Calculations on YCo4Al (Cmmm) with DFT-r2SCAN yield an E_f of -0.2 eV atom⁻¹.